First-principles data

hydroxylated α-Al2O3(0001), with 15.3 bridging OH per nm², band of the antisymmetric C-H stretch of CH3 bonded to Si (4 modes per cell) at the reacting site after the step O-H* + SiMe2(NMe2)2 → O-SiMe2(NMe2)* + HNMe2, 1.4 nm² cell | r2SCAN+rVV10 (remark: such values missed their lab check in r2SCAN+rVV10; the product may have lower forms) | harmonic wave number of the lowest-energy mode in the band 3075 cm-1 | harmonic vibrational frequency of the band's highest mode 3111 cm-1
otherwise hydrogen-covered silicon (110) face, band of the Si-H stretch of SiH bonded to three Si (2 modes per cell) at the reacting site after the step Si2H6(g) → SiH3* + SiH3* (at two bonded surface atoms (bare Ge and bare Ge)), A_cell = 1.3 nm² | r2SCAN+rVV10 (remark: the product may have lower forms) | harmonic wave number of the lowest-energy mode in the band 2158 cm-1 | harmonic vibrational frequency of the band's highest mode 2163 cm-1
Ge(100)-(2×1), with one H on each dimer atom, band of the Ge-H stretch of GeH bonded to three Ge (8 modes per cell), 1.3 nm² cell | r2SCAN+rVV10 | harmonic wave number of the lowest-energy mode in the band 2051 cm-1 | harmonic vibrational frequency of the band's highest mode 2071 cm-1 | harmonic vibrational wavenumber for light polarised along the surface normal 2071 cm-1 | ν̃_harm for in-plane polarised light 2055 cm-1
hydroxylated m-HfO2(001) surface at a bridging OH coverage of 7.6 nm⁻², band of the rock of CH3 bonded to Si (mixed with the antisymmetric Si-C stretch of CH3 bonded to Si; the 3rd highest in wavenumber of 3 such; 2 modes per cell) at the reacting site after the step O-H* + SiMe3(NMe2) → O-SiMe3* + HNMe2, A_cell = 1.1 nm² | r2SCAN+rVV10 (remark: such values missed their lab check in r2SCAN+rVV10; the product may have lower forms) | harmonic wave number of the lowest-energy mode in the band 670 cm-1 | harmonic vibrational frequency of the band's highest mode 678 cm-1
amorphous SiO2 with 4.1 OH per nm², band of the rock of CH3 bonded to N (the lower in wavenumber of 2 such; 4 modes per cell) at the reacting site after the step O-H* + Hf(NEtMe)4 → O-Hf(NEtMe)3* + HNEtMe, 1.5 nm² cell | r2SCAN+rVV10 (remark: such values missed their lab check in r2SCAN+rVV10; one small patch, and a learned potential made the glass; the product may have lower forms) | harmonic wave number of the lowest-energy mode in the band 1106 cm-1 | harmonic vibrational frequency of the band's highest mode 1130 cm-1
TiN(111), with a full layer of NH in the places of the next N, band of the N-H stretch of NH bonded to three Ti (12 modes per cell), 0.9 nm² cell | r2SCAN+rVV10 (remark: such values missed their lab check in r2SCAN+rVV10; an idealized termination) | harmonic wave number of the lowest-energy mode in the band 3484 cm-1 | harmonic vibrational frequency of the band's highest mode 3489 cm-1
β-Si3N4(0001) (NH2: 6.0 nm⁻², NH: 6.0 nm⁻²), band of the scissor of NH2 bonded to Hf and Si (mixed with the scissor of NH2 bonded to Hf; 4 modes per cell) at the reacting site after the step N-HfCl3* + NH3 → N-HfCl2(NH2)* + HCl (earlier: HfCl4 binds at N-H and loses Cl as HCl), A_cell = 1.5 nm² | r2SCAN+rVV10 (remark: such values missed their lab check in r2SCAN+rVV10; the product may have lower forms) | harmonic wave number of the lowest-energy mode in the band 1528 cm-1 | harmonic vibrational frequency of the band's highest mode 1574 cm-1 | harmonic vibrational wavenumber for light polarised along the surface normal 1548 cm-1 | ν̃_harm for in-plane polarised light 1561 cm-1
AlN(10-10), with one NH2 on each top Al and one H on each top N, band of the rock of NH2 bonded to Al (mixed with the wag of NH2 bonded to Al; the lower in wavenumber of 2 such; 4 modes per cell) at the reacting site after the step N-H* + HfCl4 → N-HfCl3* + HCl, 0.9 nm² cell | r2SCAN+rVV10 (remark: noisy force constants; the product may have lower forms; less sure, as it couples to atoms that were held) | harmonic wave number of the lowest-energy mode in the band 659 cm-1 | harmonic vibrational frequency of the band's highest mode 706 cm-1
amorphous Ta2O5 with 4.7 OH per nm², band of the bend of OH bonded to Ta (the 2nd highest in wavenumber of 3 such; 2 modes per cell), 1.3 nm² cell | r2SCAN+rVV10 (remark: such values missed their lab check in r2SCAN+rVV10; one small patch, and a learned potential made the glass) | harmonic wave number of the lowest-energy mode in the band 606 cm-1 | harmonic vibrational frequency of the band's highest mode 620 cm-1 | harmonic vibrational wavenumber for light polarised along the surface normal 607 cm-1 | ν̃_harm for in-plane polarised light 616 cm-1
GaN(0001), with three F for every four top Ga atoms, band of the Ga-F stretch of F bonded to Ga (3 modes per cell), A_cell = 1.0 nm² | r2SCAN+rVV10 (remark: the slab has an unscreened polarization field) | harmonic wave number of the lowest-energy mode in the band 643 cm-1 | harmonic vibrational frequency of the band's highest mode 660 cm-1 | harmonic vibrational wavenumber for light polarised along the surface normal 660 cm-1 | ν̃_harm for in-plane polarised light 644 cm-1
adsorbate-free Ru(0001), band of the rock of CH3 bonded to Ru and Si (mixed with the rock of CH3 bonded to Si; the 3rd highest in wavenumber of 3 such; 3 modes per cell) at the reacting site before the step Cl* + SiMe3* → SiMe3Cl (earlier: SiMe3Cl dissociates at its bond to Cl), A_cell = 1.0 nm² | r2SCAN+rVV10 (remark: such values missed their lab check in r2SCAN+rVV10) | harmonic wave number of the lowest-energy mode in the band 680 cm-1 | harmonic vibrational frequency of the band's highest mode 707 cm-1
OH-covered monoclinic ZrO2(-111) (2.3 terminal OH nm⁻², 2.3 bridging OH nm⁻², 2.3 H2O nm⁻²), band of the wag of OH2 bonded to Zr (mixed with the rock of OH2 bonded to Zr; 3 modes per cell), A_cell = 1.3 nm² | r2SCAN+rVV10 (remark: such values missed their lab check in r2SCAN+rVV10) | harmonic wave number of the lowest-energy mode in the band 1048 cm-1 | harmonic vibrational frequency of the band's highest mode 1053 cm-1